Calculated properties

r2SCAN+rVV10//rev-vdW-DF2 run on COOH adsorbed on Rh(211) (remark: the same calculation in rev-vdW-DF2 missed its lab check; the slab's lower magnetic state isn't used) finished: ΔE_form with H2O, CH4 and H2 gases as the energy reference = 1.05 eV
rev-vdW-DF2 run on CH2CCC adsorbed on the Ru(10-15) surface (remark: this method missed its lab check) finished: E_f (vs. CH4(g), H2(g)) = 3.91 eV
r2SCAN+rVV10//rev-vdW-DF2 run on NH2 adsorbed on Ir(111) with an F precoverage of 7.8 nm⁻², surface cell area 1.03 nm² (remark: the same calculation in rev-vdW-DF2 missed its lab check on clean surfaces) finished: E_f (vs. NH3(g), H2(g)) = -1.19 eV, change in adsorption energy relative to the clean surface (positive = weaker binding) = -0.59 eV
r²SCAN run on interstitial C near the interface of SiO2 on the polar faces of 4H-SiC, 6.8 Å into the 4H-SiC from interface 1, the Si face, (0001), of 4H-SiC against SiO2, bonded to 1 C + 2 Si at charge +2, bonded to 1 C + 3 Si at charge -2, Fermi level at the VBM of 4H-SiC, against graphite (remark: one site in one model; a lower state of another sort isn't counted; not checked against measurements) finished: E^f (q = +2) = 4.51 eV
optB88-vdW//rev-vdW-DF2 run on NH2NH adsorbed on the Mo(110) surface with 2.3 preadsorbed Cp ligands per nm², surface cell area 1.75 nm² (remark: the same calculation in rev-vdW-DF2 missed its lab check on clean surfaces) finished: E_f (vs. NH3(g), H2(g)) = -0.15 eV
r2SCAN+rVV10//rev-vdW-DF2 run on Al(Me-amd)I adsorbed on Al-terminated θ-CuAl2(001), Me-amd: N,N'-dimethylacetamidinate (remark: the same calculation in rev-vdW-DF2 missed its lab check) finished: formation energy referenced to solid Al and gas-phase CH4, NH3, HI and H2 = 1.18 eV
optB88-vdW//rev-vdW-DF2 run on CH2CH2I adsorbed on the Ni(111) surface (remark: the same calculation in rev-vdW-DF2 missed its lab check; some starts fell apart, so it may be short-lived) finished: ΔE_form with CH4, HI and H2 gases as the energy reference = 1.41 eV
HSE run on hydrogen interstitial in low-density a-InGaZnO4 with a density of 4.75 g cm⁻³, O of the OH group coordinated to 1 Ga + 1 Zn, avg. of 4 sites, εF at CBM, vs. 1/2 H2 (remark: a learned potential made the glass; not checked against measurements) finished: defect formation energy E^f[X^q] for q = +1 = -0.57 eV
optB88-vdW//rev-vdW-DF2 run on Ti(CH3CH(CH3)OH)(CH3CH(CH3)O)2N adsorbed on N/Ti-terminated TiN(100) (remark: the same calculation in rev-vdW-DF2 missed its lab check) finished: formation energy referenced to solid Ti and gas-phase CH4, H2O, NH3 and H2 = 0.26 eV
rev-vdW-DF2 run on Mo(C6H6) adsorbed on Si-terminated tetragonal MoSi2(112) (remark: this method missed its lab check) finished: E_f [reference phases: Mo(s), CH4(g), H2(g)] = 4.47 eV
r²SCAN run on nitrogen substituting for oxygen in amorphous indium gallium zinc oxide (In:Ga:Zn = 1:1:2), O position with first-shell Ga at 1.80, 1.88 Å and Zn at 1.96 Å in the undefected host, EF at the CB minimum, (1/2)N2 and (1/2)O2 as energy references (remark: a learned potential made the glass; not checked against measurements, and a related check on crystals missed; one site in one model) finished: defect formation energy E^f[X^q] for q = +1 = 5.48 eV, defect formation energy E^f[X^q] for q = -1 = 3.64 eV
RPBE//rev-vdW-DF2 run on Ti(CH3)2 on Si-terminated C54-TiSi2(111) (remark: the same calculation in rev-vdW-DF2 missed its lab check) finished: E_f [reference phases: Ti(s), CH4(g), H2(g)] = 1.18 eV
rev-vdW-DF2 run on CHCHCH adsorbed on Si-terminated CoSi2(111) (remark: this method missed its lab check) finished: E_f (vs. CH4(g), H2(g)) = 3.20 eV
RPBE//rev-vdW-DF2 run on W(CH2)(CH3) adsorbed on the W(110) surface (remark: the same calculation in rev-vdW-DF2 missed its lab check) finished: E_f [reference phases: W(s), CH4(g), H2(g)] = 2.25 eV
DD-PBE0 run on peroxo defect of charge +2 arising from hole self-trapping in noncrystalline In-Zn oxide (In:Zn molar ratio 1:2), averaged over sites at the valence band maximum, Fermi level at the CBM, relative to the defect-free film (remark: a learned potential made the glass; not checked against measurements, and a related check on crystals missed) finished: defect formation energy E^f[X^q] for q = +2 = 3.36 eV
rev-vdW-DF2 run on CCN adsorbed on Si-terminated PtSi(011) (axes b < a < c) (remark: this method missed its lab check) finished: ΔE_form with CH4, NH3 and H2 gases as the energy reference = 4.69 eV